First-principles data

Within DFT-HSE06, an O vacancy with added Se near the interface of amorphous SiO2 on amorphous InGaZnO4 (model 2) (0.5 Å into the amorphous InGaZnO4 from interface 1) (remark: one site in one model; shallow levels aren't counted; includes a wider rearrangement of the stack) is found to have a thermodynamically stable charge state with EF at the valence band maximum of amorphous InGaZnO4 of 2 e and a q(EF = E_CBM), a-InGaZnO4 of 0.00 e.

an O vacancy next to 2 substitutional N on 2 neighboring O sites, near the interface of amorphous Al2O3 on amorphous InGaZnO4 (2.4 Å from interface 1 on the amorphous InGaZnO4 side) was studied in TASK (remark: one site in one model; shallow levels aren't counted; a nearby site is lower; a lower state of another sort isn't counted; the defect moves or rebonds away from this site; includes a wider rearrangement of the stack), where its thermodynamically stable charge state with EF at the valence band maximum of amorphous InGaZnO4 equals 4 e and its q(EF = E_CBM), a-InGaZnO4 equals 0.00 e.

Within HISS, oxygen interstitial close to the amorphous HfO2/amorphous InGaZnO4 interface (0.5 Å into the amorphous HfO2 from interface 1, bonded to 1 O + 1 Zn at charge +2, bonded to 1 Hf + 1 In + 1 Zn at charge -2) (remark: one site in one model; shallow levels aren't counted; includes a wider rearrangement of the stack; the defect moves or rebonds away from this site; a broken-symmetry spin state; its depth differs with its charge) is found to have a thermodynamically stable charge state with EF at the valence band maximum of amorphous InGaZnO4 of 2 e and a q(EF = E_CBM), a-InGaZnO4 of -2 e.